DFT results

We ran r2SCAN+U on CaCrF6 in R-3 and found that its calculated band-gap energy is 1.1 eV.